Crystal  Case  Functional  Remark  Lowest-formation-energy charge state with the Fermi level at the valence band edge of amorphous ZrO2 [e]  Stable charge state at the CBM of amorphous ZrO2 [e]
extra H atom at an interstitial site near the amorphous ZrO2/amorphous Al2O3 interface  2.2 Å into the amorphous Al2O3 from interface 1, bonded to 1 O at charge +1, bonded to 1 Al at charge -1  DFT-HSE06  one site in one model; shallow levels aren't counted  1  -1